- AlB2-type TaB2 (P6/mmm): DFT (LDA) DOS within ~0.4 eV of E_F 0.318 states/eV per atom
- Hf3TiC4 (Pm-3m): DFT-PBEsol DOS within ~0.4 eV of E_F 0.157 states/eV per atom, G_Hill 186.7 GPa, E_Hill 450.0 GPa, highest Γ-point phonon frequency of the simulation cell 604.9 cm-1, TiC–HfC mixing energy (Fm3̄m endmembers as reference) 46.44 meV/atom, polycrystalline Poisson's ratio ν (Hill average) 0.205
- B2 rhodium aluminide: DFT-PBEsol DOS within ~0.4 eV of E_F 0.282 states/eV per atom, G_Hill 107.5 GPa, E_Hill 276.0 GPa, C11 336.6 GPa, C12 151.2 GPa, C44 118.6 GPa
- bcc vanadium metal: DFT (LDA) DOS within ~0.4 eV of E_F 1.523 states/eV per atom
- cubic W (wolfram) (Im3̄m, #229): MS2 DOS within ~0.4 eV of E_F 0.461 states/eV per atom
- face-centered cubic palladium: DFT-PBE (remark: doubtful) DOS within ~0.4 eV of E_F 1.667 states/eV per atom
- rhombohedral MgLu (R3̄m, #166): DFT (LDA) DOS within ~0.4 eV of E_F 0.966 states/eV per atom
- rhombohedral HfZr₂B₆ (R3̄m, #166): DFT-PBE DOS within ~0.4 eV of E_F 0.093 states/eV per atom, HfB₂–ZrB₂ mixing energy (P6/mmm endmembers as reference) -0.050 meV/atom
- pyrite-type rhodium disulphide: WC DOS within ~0.4 eV of E_F 0.704 states/eV per atom
- hexagonal vanadium diboride: LAK DOS within ~0.4 eV of E_F 0.351 states/eV per atom
- InW (Pm-3m): DFT-PBEsol DOS within ~0.4 eV of E_F 0.896 states/eV per atom, highest Γ-point phonon frequency of the simulation cell 196.7 cm-1, ΔE_mix vs. Im3̄m W and Im3̄m In 906.4 meV/atom
- B2 MgAu (Pm3̄m, #221): DFT (LDA) DOS within ~0.4 eV of E_F 0.264 states/eV per atom
- orthorhombic HfZrNi₄Si₄ (Cmmm, #65): DFT-PBEsol DOS within ~0.4 eV of E_F 0.576 states/eV per atom, G_Hill 88.25 GPa, E_Hill 229.1 GPa, highest Γ-point phonon frequency of the simulation cell 511.5 cm-1, ZrNi₂Si₂–HfNi₂Si₂ mixing energy (I4/mmm endmembers as reference) 0.138 meV/atom, polycrystalline Poisson's ratio ν (Hill average) 0.298
- cubic Zr₃V (Fm3̄m, #225): DFT-PBEsol DOS within ~0.4 eV of E_F 1.554 states/eV per atom, spin polarization near the Fermi level -4.96 %, largest local magnetic moment (spin contribution) 1.693 Bohr magnetons
- fcc copper: WC DOS within ~0.4 eV of E_F 0.329 states/eV per atom
- rhombohedral Ti₂VB₆ (R3̄m, #166): DFT-PBEsol DOS within ~0.4 eV of E_F 0.270 states/eV per atom, G_Hill 260.4 GPa, E_Hill 594.1 GPa, highest Γ-point phonon frequency of the simulation cell 932.5 cm-1, TiB₂–VB₂ mixing energy (P6/mmm endmembers as reference) 4.640 meV/atom, polycrystalline Poisson's ratio ν (Hill average) 0.141
- fcc niobium dihydride: MS2 DOS within ~0.4 eV of E_F 0.366 states/eV per atom
- hexagonal magnesium diboride: DFT-PBE DOS within ~0.4 eV of E_F 0.227 states/eV per atom
- cubic Sr₃Ca (Pm3̄m, #221): DFT-PBEsol DOS within ~0.4 eV of E_F 1.368 states/eV per atom, G_Hill 6.64 GPa, E_Hill 17.11 GPa, highest Γ-point phonon frequency of the simulation cell 125.6 cm-1, ΔE_mix vs. Fm3̄m Ca and Fm3̄m Sr 11.99 meV/atom, polycrystalline Poisson's ratio ν (Hill average) 0.288
- HfNbB4 (Pmmm): RPBE DOS within ~0.4 eV of E_F 0.242 states/eV per atom
- cubic NbIn₃ (Fm3̄m, #225): DFT-PBE DOS within ~0.4 eV of E_F 1.317 states/eV per atom
- L10 PdPt (P4/mmm, #123): DFT-PBEsol (remark: doubtful: the average over energy may be far from the value at the Fermi level itself, and can even change the other way) DOS within ~0.4 eV of E_F 1.521 states/eV per atom
- orthorhombic SrLa₃Bi₂ (Immm, #71): DFT (r2SCAN) DOS within ~0.4 eV of E_F 1.032 states/eV per atom, Sr₂Bi–La₂Bi mixing energy (I4/mmm endmembers as reference) 105.2 meV/atom
- tetragonal TiRu₂ (I4/mcm, #140), using the TiSb₂ cell parameters: DFT-PBE DOS within ~0.4 eV of E_F 1.651 states/eV per atom
- hcp elemental magnesium (P6₃/mmc, #194): RPBE DOS within ~0.4 eV of E_F 0.395 states/eV per atom
- BeAlNi2 (Fm-3m): DFT-PBEsol DOS within ~0.4 eV of E_F 0.500 states/eV per atom, G_Hill 57.75 GPa, E_Hill 156.5 GPa, highest Γ-point phonon frequency of the simulation cell 406.1 cm-1, BeNi–AlNi mixing energy (Pm3̄m endmembers as reference) 58.25 meV/atom, polycrystalline Poisson's ratio ν (Hill average) 0.355
- cubic Mg₄Ag₄Sb₃As (P4̄3m, #215): DFT-PBEsol DOS within ~0.4 eV of E_F 0.153 states/eV per atom, G_Hill 17.64 GPa, E_Hill 48.77 GPa, highest Γ-point phonon frequency of the simulation cell 213.5 cm-1, MgAgSb–MgAgAs mixing energy (F4̄3m endmembers as reference) 8.379 meV/atom, polycrystalline Poisson's ratio ν (Hill average) 0.382
- AuAlGa (F-43m), 1 + 1 superlattice: DFT-PBE DOS within ~0.4 eV of E_F 0.279 states/eV per atom
- cubic Mg₄TlAg₃ (Im3̄m, #229): RPBE DOS within ~0.4 eV of E_F 0.291 states/eV per atom, G_Hill 20.65 GPa, E_Hill 54.41 GPa, highest Γ-point phonon frequency of the simulation cell 261.7 cm-1, MgTl–MgAg mixing energy (Pm3̄m endmembers as reference) 34.07 meV/atom, polycrystalline Poisson's ratio ν (Hill average) 0.317
- antiperovskite La₃InN (Pm3̄m, #221): DFT (LDA) DOS within ~0.4 eV of E_F 0.590 states/eV per atom
- cubic Ni₃OsAl₄ (Im3̄m, #229): WC DOS within ~0.4 eV of E_F 0.407 states/eV per atom
- HfGeS (P4/nmm): DFT (LDA) (remark: doubtful) DOS within ~0.4 eV of E_F 0.122 states/eV per atom